DFT results

hexagonal GeSb4Te7 in P-3m1, #164, ε_biax = +1.2% in the (0001) plane by rVV10 → E_strain 1.943 meV/atom, average in-plane stress (σxx + σyy)/2 (tensile > 0) 0.774 GPa
ordered Sn0.75Si0.25C in P-43m, #215, ε_biax = +1.5% in the (001) plane by PET-OMAD-S (machine-learned potential) → E_strain 4.629 meV/atom, average in-plane stress (σxx + σyy)/2 (tensile > 0) 3.393 GPa
Al1 As1 Ga1 Sb1 in Pmm2, #25, biaxially strained by -3% in the (001) plane, cell otherwise fixed by DFT (PBE) → E_strain 20.52 meV/atom, average in-plane stress (σxx + σyy)/2 (tensile > 0) -4.294 GPa
24R-SiC in R3m, +3% shear strain between [1-100] and [0001] by PET-OMat-S (machine-learned potential) → E_strain 4.687 meV/atom, τ 4.753 GPa
ordered HgS0.5Se0.5 in P3m1, #156, biaxially strained by -3.6% in the (0001) plane, cell otherwise fixed by LAK → E_strain 27.89 meV/atom, average in-plane stress (σxx + σyy)/2 (tensile > 0) -4.411 GPa
Al1 Ga2 In1 O6 in R3, #146, ε_biax = -0.5% in the (0001) plane by DFT (PBE) → E_strain 0.771 meV/atom, average in-plane stress (σxx + σyy)/2 (tensile > 0) -2.081 GPa
ScInN2 in P4/mmm, -0.5% uniaxial strain along [100] by PET-MAD-S 1.6 (machine-learned potential) → E_strain 0.320 meV/atom, uniaxial stress (tension positive) -1.721 GPa
Li16 N8 Nb2 O1 in R-3, #148, ε_biax = +0.8% in the (0001) plane by PET-OMat-S (machine-learned potential) → E_strain 0.585 meV/atom, average in-plane stress (σxx + σyy)/2 (tensile > 0) 1.192 GPa
Ag1 Co1 Cu6 in P4/mmm, #123, ε_biax = -2% in the (001) plane by SevenNet-0 (machine-learned potential) → E_strain 3.468 meV/atom, average in-plane stress (σxx + σyy)/2 (tensile > 0) -2.345 GPa
ordered Si0.5Sn0.5 in Fmmm, #69, ε_biax = -2.4% in the (010) plane by PET-OMat-S (machine-learned potential) → E_strain 10.84 meV/atom, average in-plane stress (σxx + σyy)/2 (tensile > 0) -2.500 GPa
Cl6 Cs2 Cu1 Sc1 in P-3m1, #164, ε_biax = -1.5% in the (11-20) plane by DFT (PBEsol) → E_strain 2.061 meV/atom, average in-plane stress (σxx + σyy)/2 (tensile > 0) -0.665 GPa
ordered Ga0.75Al0.25As in Pmm2, #25, uniaxially strained by +3% along [100] by PET-OMAD-S (machine-learned potential) → E_strain 5.681 meV/atom, uniaxial stress (tension positive) 2.660 GPa
ZnAl2O4 spinel in Fd-3m, #227, under uniaxial strain of +2.25% in the [111] direction, other dimensions fixed by DFT (PBEsol) → E_strain 5.442 meV/atom, uniaxial stress (tension positive) 8.395 GPa
ordered Ta0.5Nb0.5N in P-6m2, #187, ε_biax = +1.2% in the (10-10) plane by PET-OMat-S (machine-learned potential) → E_strain 5.884 meV/atom, average in-plane stress (σxx + σyy)/2 (tensile > 0) 7.142 GPa
ordered GaSe0.25S0.75 in P3m1, #156, ε_biax = -1.6% in the (0001) plane by r2SCAN+D3(BJ) → E_strain 5.558 meV/atom, average in-plane stress (σxx + σyy)/2 (tensile > 0) -2.450 GPa
TiTaCo2Al8 in Imm2, +3% biaxial strain in the (001) plane, other dimensions held by DFT (PBEsol) (remark: doubtful) → E_strain 21.93 meV/atom
WMo3S4Se4 in P3m1, +1.5% uniaxial strain along [11-20] by PET-MAD-S 1.6+D3(BJ) (machine-learned potential) → E_strain 2.369 meV/atom, uniaxial stress (tension positive) 2.675 GPa
In6PAs3Sb2 in P3m1, +2.4% biaxial strain in the (0001) plane by SevenNet-0 (machine-learned potential) → E_strain 6.354 meV/atom, average in-plane stress (σxx + σyy)/2 (tensile > 0) 1.693 GPa
Al1 B1 N2 in P3m1, #156, ε_biax = -3% in the (0001) plane by PET-OMAD-S (machine-learned potential) → E_strain 28.99 meV/atom, average in-plane stress (σxx + σyy)/2 (tensile > 0) -20.00 GPa
Ba2LaNbS6 in C2/m, +1.6% biaxial strain in the (001) plane, other dimensions held by PET-OMAD-S (machine-learned potential) → E_strain 4.889 meV/atom, average in-plane stress (σxx + σyy)/2 (tensile > 0) 1.798 GPa
R-phase BiFeO3, biaxially strained by +1.5% in the (0001) plane, cell otherwise fixed by SevenNet-l3i5 (machine-learned potential) → E_strain 5.304 meV/atom, average in-plane stress (σxx + σyy)/2 (tensile > 0) 4.277 GPa
Cd2 Cu1 O3 in Immm, #71, biaxially strained by +1% in the (100) plane, cell otherwise fixed by PET-OMAD-S (machine-learned potential) → E_strain 3.051 meV/atom, average in-plane stress (σxx + σyy)/2 (tensile > 0) 3.957 GPa
Cd2 O7 Os2 in Fd-3m, #227, uniaxially strained by -1% along [111] by PET-OMAD-S (machine-learned potential) → E_strain 0.940 meV/atom, uniaxial stress (tension positive) -2.517 GPa
CdHgTe2 in P3m1, +2% biaxial strain in the (0001) plane, other dimensions held by DFT (PBEsol) → E_strain 7.372 meV/atom, average in-plane stress (σxx + σyy)/2 (tensile > 0) 1.749 GPa